Calculated properties

Within SevenNet-l3i5 (machine-learned potential), Al4Cu2Rh in R-3m is found to have a K0 of 116 GPa.
Within PBEsol, Al3As2SbSe3Zn3 in Cm is found to have a K0 of 63 GPa.
Within PET-OMAD-S (machine-learned potential), Ag3Cu in Pmm2 is found to have a K0 of 123 GPa.
Within MACE-MPA-0 (machine-learned potential), La4Al3Ga in Cm (remark: doubtful: the cell is unstable against strain in DFT) is found to have a K0 of 37 GPa.
Within PET-OMat-S (machine-learned potential), BIn4Sb5 in R3m is found to have a K0 of 42 GPa.
Within rVV10, S2Sb2Se in R-3m is found to have a K0 of 39 GPa.
Al2Mo5Ru in P-4m2 was studied in SevenNet-0 (machine-learned potential), where its K0 equals 241 GPa.
Cd2MgTe6Zn3 in P1 was studied in PET-OMat-S (machine-learned potential), where its K0 equals 38 GPa.
MgSe6Zn5 in P3m1 was studied in PBEsol, where its K0 equals 61 GPa.
CHfN2Ti2 in I4/mmm was studied in PBEsol, where its K0 equals 276 GPa.
Ag2HgSTe3Zr in Cm was studied in PBEsol, where its K0 equals 32 GPa.
Within MACE-MPA-0 (machine-learned potential), Ta2TiMoP4 in Pmm2 is found to have a K0 of 179 GPa.
Within AM05, CaMgSe2 in R-3m is found to have a K0 of 57 GPa.
ordered In0.4Ga0.2Al0.4P in R3m was studied in PET-MAD-S 1.6 (machine-learned potential), where its K0 equals 73 GPa.
B4GaP4Sb in Imm2 was studied in PET-OMAD-S (machine-learned potential), where its K0 equals 129 GPa.
Within PBEsol, Ti5VAl2C4 in P3m1 is found to have a K0 of 174 GPa.